Calculated properties

Calculations on the reaction O-H* + (O)2Ti(OiPr)2* → (O)3Ti(OiPr)* + iPrOH (later ligand exchange; following O-H* + Ti(OiPr)4 → O-Ti(OiPr)3* + iPrOH and then O-H* + O-Ti(OiPr)3* → (O)2Ti(OiPr)2* + iPrOH; the grafted Ti is bonded to two O of the surface) on anatase TiO2(001) with a terminal hydroxyl coverage of 4.7 OH/nm² (1.28 nm² surface cell) with r²SCAN+rVV10 (remark: not checked against measurements; may be largely strain) yield an E_rxn to fully separated products of 1.06 eV, a surface reaction energy excluding product desorption of 0.28 eV and an energy cost of desorbing the gaseous product from the surface of 0.78 eV.
Calculations on a Cl atom (bonded to Ga of the surface) of reacted MoO2Cl2 (split into ClMoO2 (on O) and Cl (on Ga)) on amorphous InGaZnO4 with 6.9 OH per nm² (coverage 0.86 per nm²) with HSE06 ΔSCF on r²SCAN+rVV10 geometries (remark: its lab check passed, but had no case like this; one small patch, and a learned potential made the glass; the surface is metastable, as it has a lower form; other products may be lower) yield a Cl 2p3/2 BE (vs. E_vac of the adsorbate-free surface, one-point calibration to experiment) of 203.56 eV.
Calculations on the gas-phase reaction SnMe3Et → SnHMe3 + C2H4 with PBE0-D3(BJ) (remark: not checked against measurements) yield a one-step enthalpic barrier at 298 K of 322.4 kJ mol⁻¹ and a one-step entropy change on activation at 298 K and 1 bar of -10 J/(mol K).
Calculations on wurtzite GaN with Ge on 18.8% of the cation sites and compensating vacancies on 6.25% of the cation sites (stress-free, one quasi-random Ga36Ge9N48 cell, single domain) with r2SCAN (remark: the same calculation in r2SCAN+rVV10 missed its lab check) yield a piezoelectric charge constant d33 of 2.7 pm/V, a piezoelectric charge constant d31 of -1.4 pm/V, a piezoelectric charge constant d15 of -3.1 pm/V and an effective thin-film piezoelectric constant d33,f, clamped in plane, along c of 2.04 pm/V.
With DD-r²SCAN, we obtain for C on Si's site next to Ga on Si's site in diamond cubic Si [Fd-3m] (in its lowest form at each charge) a V_rel (q = -1, EF = VBM) of -21.6 Å³, a ΔV_rel (q = -1, EF = EC) of -18.9 Å³, a dE_f/dε_∥ ((001) biaxial strain, tension positive, charge state -1, EF = E_VBM) of 169 meV/%, a lowest slope of formation energy vs. tensile strain among defect orientations, uniaxial stress along [110], charge -1, Fermi level at the valence band maximum of 75 meV/% and a maximum strain derivative of the defect formation energy over orientations, uniaxial tension along [110], charge state -1, Fermi level at the VBM of 84 meV/%.
With r2SCAN, we obtain for Mg-doped rocksalt Al0.75Sc0.25N with 18.8% cation substitution and charge-compensating vacancies on 6.25% of the nitrogen sites (no applied stress, one SQS realization with cell contents Al27Sc12Mg9N45) (remark: the same calculation in r2SCAN+rVV10 missed its lab check) a total energy relative to the wurtzite structure of 15.8 meV per formula unit.
With r²SCAN-D4/SMD//B3LYP-D4, we obtain for the aqueous cleavage of the Si-O bond of Si(OH)F2-OSiH3 (a cluster model of SiO2) by HF2⁻ (3 further explicit waters, etchant at 1 mol/L, associative path) (remark: this method missed its lab check) a Gibbs free energy of the fourth transition state (Si-O bond cleavage) relative to the separated reactants at 25 °C of 0.1 kJ mol⁻¹ and a G_rel of the product complex (25 °C, reference: infinitely separated reactants) of -21.8 kJ mol⁻¹.
With transition-state theory on optB88-vdW//r²SCAN+rVV10, we obtain for the reaction hexyne → C6H9* + H* (by C-H scission, on the surface's metal atoms; hexyne = 3-hexyne) on clean TiN(100) surface (1.16 nm² supercell, gas pressure 10 Pa) (remark: r2SCAN+rVV10 missed its lab check on sticking probabilities; assumes that the H is carried off) a log10 of net reaction events per site per second at 150 °C, disregarding competing reactions of -1.9, a log10 of net reaction events per site per second at 250 °C, disregarding competing reactions of -1.6, a log10 of net reaction events per site per second at 350 °C, disregarding competing reactions of -1.4 and a log10 of net reaction events per site per second at 450 °C, disregarding competing reactions of -1.2.